- ReO3 (space group #63): GGA-PBE magnetic moment 0.00 μ_B/atom
- KSrCuWO6 (space group F-43m): r²SCAN magnetic moment 0.00 μ_B/atom
- hausmannite (Mn3O4): r²SCAN+U+rVV10 magnetic moment 0.00 μ_B/atom [experiment: saturation moment per atom = 0.264 μB (body-centred tetragonal)]
- Tl2CO3 (space group #36): r²SCAN magnetic moment 0.00 μ_B/atom
- ErI3 (space group #148): r²SCAN+rVV10 (remark: 4f moments left out) magnetic moment 0.00 μ_B/atom
- MnAl3 (space group Pm-3m): r²SCAN magnetic moment 0.00 μ_B/atom
- Y2Pt (space group Pnma): r²SCAN magnetic moment 0.00 μ_B/atom
- SrPa2O6 (space group #164): HSE magnetic moment 0.00 μ_B/atom
- Gd2S3 (space group #137): GGA-PBE magnetic moment 0.00 μ_B/atom
- CsNdO2 (space group #194): GGA-PBE (remark: 4f moments left out) magnetic moment 0.00 μ_B/atom
- Ba2PtH4 (space group #139): r²SCAN magnetic moment 0.00 μ_B/atom
- GdPtSn (space group #62): r²SCAN (remark: the magnetic order is undecided) magnetic moment 0.00 μ_B/atom
- LuCo3Be2 (space group #191): r²SCAN magnetic moment 0.60 μ_B/atom
- CuMnF4 (space group #12): GGA-PBE magnetic moment 0.67 μ_B/atom
- Co2Si2O7 (space group P-31m): r²SCAN magnetic moment 0.00 μ_B/atom
- NbMn2B2C (space group #65): GGA-PBE magnetic moment 0.00 μ_B/atom